{"formula": "Ruddlesden-Popper Ba₂SnO₄", "sg": "I4/mmm, no. 139", "xc": "DFT (LDA)", "remark": "doubtful", "directionally averaged hole effective mass (harmonic mean) [m0]": 1.703}